Q: What does PET-OMat-S (machine-learned potential) give for ZrWMo2N4 [P-3m1] (+2.4% biaxial strain in the (0001) plane)?
A: The elastic strain energy is 18.76 meV/atom and the average in-plane stress (tensile positive) is 10.82 GPa.

Task: estimate the PBE+D3(BJ) result for tetragonal Al3PAs2 [I-4m2, tetragonal].
Answer: orientationally averaged effective hole mass (harmonic average) 0.277 m0